DFT results

Task: estimate the r2SCAN+D4 result for I3IrTe6 (No. 167).
Answer: abs(E_v↑ − E_v↓) 0.00 eV

Q: What does a calculation of effective masses (r2SCAN on HSE06's structure, without spin-orbit coupling) give for BiO6SbSr2 (No. 14)?
A: The abs(E_v↑ − E_v↓) is 0.00 eV.